Task: estimate the r2SCAN+rVV10 result for Zr<sub>2</sub>Hg<sub>3</sub>In<sub>3</sub> [No. 99].
Answer: formation energy from the elements -0.31 eV/atom